Calculated properties

potassium pentafluoroaluminate [No. 123] by DFT (r2SCAN) => 3p-projected electron count per K site in the occupied bands 6.0, band center ε_3p − E_VBM of occupied K states -9.61 eV, 3p-projected electron count per Al site in the occupied bands 0.5, band center ε_3p − E_VBM of occupied Al states -3.27 eV, 2p-projected electron count per F site in the occupied bands 5.7, band center ε_2p − E_VBM of occupied F states -1.55 eV
BaAg₂RuF₈ [No. 10] by DFT (r2SCAN) => Bader partial charge averaged over Ag sites 0.83 e, Bader partial charge averaged over Ba sites 1.73 e, Bader partial charge averaged over Ru sites 2.17 e, Bader partial charge averaged over F sites -0.69 e
NaBa₄Ge₃S₁₀Cl [No. 173] by r2SCAN+rVV10 => average QTAIM atomic volume of Na 10.1 Å³, average QTAIM atomic volume of Ba 27.2 Å³, average QTAIM atomic volume of Ge 12.8 Å³, average QTAIM atomic volume of S 31.6 Å³, average QTAIM atomic volume of Cl 32.8 Å³
CaMgPd₂ [No. 123] by DFT (r2SCAN) => nearest-neighbour Ca–Pd distance 2.88 Å, nearest-neighbour Mg–Pd distance 2.88 Å
TlVO(SO₄)₂ [No. 19] by r2SCAN shifted to the HSE06 gap => RI at 589 nm (along a) 2.06, refractive index n along [010] at λ = 589 nm 1.90, nc(589 nm) 1.98
C₃₆H₂₆Cl₂N₂O₈ [No. 2] by r2SCAN+rVV10 => nearest-neighbour H–N distance 1.06 Å, nearest-neighbour C–H distance 1.08 Å, nearest-neighbour H–O distance 1.08 Å, nearest-neighbour C–O distance 1.23 Å, dNN(C–C) 1.35 Å, nearest-neighbour C–Cl distance 1.74 Å
CaMg₅Cl₁₂ [No. 12] by r2SCAN+rVV10 => energy above the hull (EAH) 17 meV atom⁻¹, cohesive energy of the solid 3.81 eV atom⁻¹, density ρ 2.36 g/cm^3
Ba₂Au₄In₃Sn [No. 115] by DFT (r2SCAN) => interband part of Im ε(ω) at a photon energy of 0.5 eV 68, interband part of Im ε(ω) at a photon energy of 0.75 eV 50, interband part of Im ε(ω) at a photon energy of 1 eV 33, interband part of Im ε(ω) at a photon energy of 1.25 eV 27, interband part of Im ε(ω) at a photon energy of 1.5 eV 28, interband part of Im ε(ω) at a photon energy of 2 eV 15
La4SbTe3 [I4/mmm] by r2SCAN+rVV10 => DOS at the Fermi level (SOC included) 0.55 per eV per atom
d-type potassium copper fluoride by DFT (r2SCAN) => electron band mass 3.20 m₀
TlFeTeO₆ [No. 163] by r2SCAN+U => shear modulus μ 57.9 GPa, Young's modulus of elasticity 153 GPa, Poisson's ratio σ 0.33, density ρ 7.30 g/cm^3, bulk modulus under hydrostatic loading 141 GPa, elastic anisotropy (universal index) 0.29
Sr₂Au₄Ga₃Ge [No. 115] by DFT (r2SCAN) => DOS at the Fermi level (SOC included) 0.38 per eV per atom